First-principles data

r2SCAN with hybrid band edges gives the 4H-SiC/amorphous Ho0.9Zr0.1O1.55 interface (remark: a learned potential made the glass; this method failed a lab check: barrier for electrons; 4f levels left out) a conduction band offset ΔE_c (positive if lower in 4H-SiC) of 0.024 eV. r2SCAN+rVV10 gives bilayer TeO2 (remark: this method failed a lab check: normal stiffness) an out-of-plane interlayer force constant per unit area of 96.6 GPa/nm. r²SCAN predicts that the Ti5Si3/Si(100) interface, with segregated Mg has an areal energy density of the interface of 0.92 J m-2. r2SCAN+rVV10 with HSE06 band edges predicts that monolayer In2Se3-tet stacked on monolayer Mo0.25W0.75Te2 has a conduction band offset ΔE_c (positive if lower in Mo0.25W0.75Te2) of -0.352 eV.